Calculated properties

Crystal; Space group; Theory; Enthalpy of formation [eV per atom]
SrCaAg2Au2Si4; C222; HSE; -0.37